r²SCAN run on InGaN2 [I-42d], (111) surface (remark: may be polar) finished: surface energy = 2.16 J/m2
Meep, on r2SCAN run on RhY3Si3 [C2/m] finished: WGP ER (λ = 248 nm) = 30.3 dB, WGP transmission T (λ = 248 nm) = 45 %